First-principles data

According to r2SCAN ΔSCF on r2SCAN+rVV10 geometries, a surface W atom (bonded to 10 W, and to S of the adsorbate; level with the adsorbate-free surface's top heavy atom; one of 2 alike) beside reacted BuSH (split into C4H9S (on W) and H (on W)) on clean (110) surface of tungsten (surface coverage 0.88 nm⁻²) (remark: its lab check passed, but had no case like this; other products may be lower) has a W 4f7/2 BE (vs. EF, one-point calibration to experiment) of 31.19 eV, a ΔBE(W 4f7/2) vs. the substrate peak of -0.20 eV, an initial-state term of ΔEB(W 4f7/2) relative to the substrate line of -0.04 eV and a ΔBE_final(W 4f7/2) vs. substrate peak of -0.16 eV.